Calculated properties

1. Pd2GeO6 (C2/m): rev-vdW-DF2 formation energy -0.9 eV per atom